When ethylenediamine-promoted hydrolytic cleavage of the Si–N bond of Si(NHSiH3)2(OH)-NHSiH3 (a cluster representing silicon nitride) in water (3 further explicit waters, etchant at 1 mol/L, associative path) is calculated with r2SCAN-D4/SMD//B3LYP-D4 (remark: this method missed its lab check; in ωB97M-V/SMD it lies below a neighboring minimum, so is no barrier from that side), the G_rel of the 2nd TS (H transfer, 25 °C, reference: reactants at infinite separation) is 46.0 kJ/mol and the Gibbs free energy of the fourth transition state (Si-N bond cleavage) relative to the separated reactants at 25 °C is 24.2 kJ/mol.
When a TiO2/GeO2 superlattice (rutile phase, (110) stacking) (1 and 1 cation planes in turn, stress-free, space group Pmmm, the ideal rutile cell's axes a ≤ b) is calculated with DFT (LDA) (remark: not checked against measurements), the cell length a is 4.486 Å, the b lattice parameter is 4.486 Å, the c is 2.881 Å, the formula-unit volume is 28.99 Å3 and the largest absolute difference between a cell angle and 90° is 0.1 degrees.
When gaseous Ru(acac)2 (name: bis(acetylacetonato)ruthenium) is calculated with ωB97M-V without VV10//ωB97X-D3(BJ) (remark: not checked against measurements), the α_iso (static, electronic) is 27.3 Å3.
We ran optB88-vdW//rev-vdW-DF2 on Ti(CH3NCH2)(N(CH3)2)2Cp adsorbed on Si-terminated C49-TiSi2(021) (axes a < c < b) (remark: the same calculation in rev-vdW-DF2 missed its lab check) and found that its formation energy relative to Ti(s), CH4(g), NH3(g) and H2(g) is 7.84 eV.